Q: What does r2SCAN meta-GGA give for cubic cadmium telluride (CdTe) in F-43m (in hydrostatic tension) (remark: not checked against measurements; approximate; only a few wavevectors were tested)?
A: The critical true stress σc (elastic instability occurs first) is 6.10 GPa and the mean linear engineering strain at the first instability is 11.4 %.

Q: What does r2SCAN meta-GGA give for cubic cobalt silicide (CoSi2) in Fm-3m (fluorite-type structure, under a constant hydrostatic tension of 2 GPa, in shear on (001) along [110], other stresses relaxed, stress and strain counted from the hydrostatic state) (remark: not checked against measurements; approximate; only a few wavevectors were tested)?
A: The ideal strength (true stress, limited by phonon instability) is 9.62 GPa and the shear strain (engineering) at the first loss of stability is 11.5 %.

Q: What does r2SCAN meta-GGA give for tetragonal Ta-Al compound TaAl3 in I4/mmm (D022 structure, in shear on (110) along [1-11], other stresses relaxed) (remark: not checked against measurements; approximate; only a few wavevectors were tested)?
A: The ideal strength (true stress, limited by phonon instability) is 15.0 GPa and the shear strain (engineering) at the first loss of stability is 19.4 %.